First-principles data

gaseous GeMe3(OH), name: hydroxytrimethylgermane / G0W0@ωB97X-D3(BJ)//ωB97X-D3(BJ) (remark: not checked against measurements) / binding energy of occupied level 10 counted down from the HOMO, degenerate levels counted once 22.2 eV / binding energy of occupied level 11 counted down from the HOMO, degenerate levels counted once 23.1 eV / binding energy of occupied level 12 counted down from the HOMO, degenerate levels counted once 30.1 eV
gaseous CpH, name: cyclopentadiene / G0W0@ωB97X-D3(BJ)//ωB97X-D3(BJ) (remark: not checked against measurements) / binding energy of occupied level 10 counted down from the HOMO, degenerate levels counted once 22.6 eV / binding energy of occupied level 11 counted down from the HOMO, degenerate levels counted once 22.7 eV / binding energy of occupied level 12 counted down from the HOMO, degenerate levels counted once 26.7 eV
gaseous 1-C4H8, name: 1-butene / G0W0@ωB97X-D3(BJ)//ωB97X-D3(BJ) (remark: not checked against measurements) / binding energy of occupied level 10 counted down from the HOMO, degenerate levels counted once 21.2 eV / binding energy of occupied level 11 counted down from the HOMO, degenerate levels counted once 23.5 eV / binding energy of occupied level 12 counted down from the HOMO, degenerate levels counted once 25.5 eV